Calculated properties

At the DFT (r2SCAN) level, diffusion of the interstitial C along the coincidence interface of Al3Sc(111) with N-terminated WC-type TaN(0001) (matched at 1:4 surface cells, rotated by 0°, TaN strained by -1.6% and -1.6%) (remark: this method missed its lab check; an idealized interface) shows an energy of the defect at the boundary minus that of the same defect in bulk Al$_{3}$Sc of -0.10 eV.
At the RPBE level, diffusion of the pair of substitutional Cl and a vacancy on Al sites along the coincidence interface of Al3Sc(111) with O-terminated α-quartz SiO2(0001) (near-coincidence 3:4 cell, rotated through 30°, SiO$_{2}$ layer under 1.7% and 1.7% in-plane strain) (remark: the same calculation in r2SCAN missed its lab check; an idealized interface; a lower structure may exist) shows an energy of the defect at the boundary minus that of the same defect in bulk Al$_{3}$Sc of -4.39 eV.
According to DFT (r2SCAN), diffusion of the pair of substitutional Ti and a vacancy on Al sites along the Σ5 (210)[001] symmetric tilt grain boundary in L12 Al3Sc (remark: not checked against measurements; not relaxed in its magnetic state) has an energy of the defect at the boundary minus that of the same defect in bulk Al$_{3}$Sc of -1.21 eV.
At the RPBE level, diffusion of the interstitial H along the coincidence interface of Al3Sc(111) with Si-terminated 3C-SiC(111) (near-coincidence 4:13 cell, rotated through 13.9°, SiC layer under 4.1% and 4.1% in-plane strain) (remark: the same calculation in r2SCAN missed its lab check; an idealized interface) shows an energy of the defect at the boundary minus that of the same defect in bulk Al$_{3}$Sc of -0.84 eV.